Simulation summary

- InGaZnO₄ (amorphous, low density, 5.53 g/cm³), Zn atom (bonded to 4 O; 3.30 Å from the defect) at an O vacancy (charge +2; the missing O was bonded to 1 In, 1 Ga and 1 Zn; nearest metals Ga at 1.8 Å, Zn at 1.8 Å, In at 2.2 Å, Zn at 2.8 Å and Zn at 3.3 Å): r²SCAN (remark: such values missed their lab check; a learned potential made the glass) quadrupole coupling C_Q of ⁶⁷Zn -23.0 MHz, field-gradient asymmetry η 0.53